{"formula": "low-density amorphous InGaZnO₄ (5.53 g/cm³)", "case": "O atom (neighbours Ga at 1.83 Å (which has 4 O), In at 2.16 Å (5 O), In at 2.33 Å (6 O), In at 2.44 Å (5 O); 3.4 Å from the defect) at an O vacancy with one H 2.1 Å away (charge 0; as H on metal; the missing O was bonded to 2 In and 1 Zn; the metals nearest to the vacant site are In at 2.1 Å, In at 2.1 Å, Zn at 2.4 Å, Zn at 3.6 Å and Zn at 3.6 Å)", "xc": "LAK on r2SCAN geometries", "remark": "not checked against measurements; a learned potential made the glass; the structure isn't a minimum in HSE06; it may ionize in a larger cell; this form is never the stable one in HSE06", "¹⁷O a_iso [MHz]": -47.2, "oxygen-17 principal hyperfine parameter A of smallest magnitude [MHz]": -41.5, "¹⁷O hyperfine tensor eigenvalue of second-largest magnitude [MHz]": -41.7, "principal value of A(¹⁷O) with the largest magnitude [MHz]": -58.6}